Simulation summary

harmonic transition-state theory on r2SCAN+rVV10//rev-vdW-DF2 run on CHCCHCCCHCO(ads) → CHCCHCCCH(ads) + CO(ads) on Ru(10-11) (remark: the same calculation in rev-vdW-DF2 missed its lab check on barriers) finished: log10 of the forward rate constant in s⁻¹ (200 °C) = 0.9, log10 of the forward rate constant in s⁻¹ (300 °C) = 3.1, log10 of the forward rate constant in s⁻¹ (400 °C) = 4.6, log10 of the backward rate constant in s⁻¹ (300 °C, per site at unit coverages) = -1.1
harmonic transition-state theory on RPBE//rev-vdW-DF2 run on decomposition of the AlBr adsorbate to Al and Br adatoms on molybdenum (111) finished: log10 of the forward rate constant in s⁻¹ (200 °C) = 11.6, log10 of the forward rate constant in s⁻¹ (300 °C) = 11.7, log10 of the forward rate constant in s⁻¹ (400 °C) = 11.8, log10 of the backward rate constant in s⁻¹ (300 °C, per site at unit coverages) = 8.3, log10 of the reaction probability per collision from the gas (300 °C) = 0.0